We ran r2SCAN ΔSCF on r2SCAN+rVV10 geometries on a surface Pd atom (bonded to 9 Pd, and to Zn of the adsorbate; level with the adsorbate-free surface's top heavy atom; one of 3 alike) beside the adsorbed product of the step ZnEt2 → ZnEt* + Et* on bare Pd(111) (coverage 0.95 per nm²) (remark: its lab check passed, but had no case like this; the product may have lower forms) and found that its core-level Pd 3d5/2 binding energy (from the Fermi level, calibrated to one measured line) is 335.12 eV, its core-level Pd 3d5/2 binding-energy shift (relative to the substrate's own line) is 0.04 eV, its initial-state part of the Pd 3d5/2 shift (relative to the substrate's own line) is -0.27 eV and its final-state (screening) part of the Pd 3d5/2 shift (relative to the substrate's own line) is 0.31 eV.